Computed values

compound & case & functional & remark & formation plus migration energy for long-range diffusion, from the lowest-energy site, charge state +1 [eV] \\
\hline
H interstitial in amorphous In-Ge-O (In:Ge = 5:1) & sample #2 (155 atoms), Fermi level at the CBM, relative to ½H$_2$ & HSE06 (relaxed in HSE06) & a learned potential made the glass; the activation energy is too high, to judge by measurements on In-Ga-Zn oxides; corrected for the glass's own relaxation & -0.44 \\